Calculated properties

Calculations on hcp-Ru STGB (11-24)[1-100] with P solute (substituting for Ru 1.2 Å from the boundary plane, one solute atom per 0.65 nm²) with r²SCAN (remark: this method missed its lab check) yield a segregation energy relative to a substitutional site in bulk Ru (negative = favorable segregation) of -1.90 eV.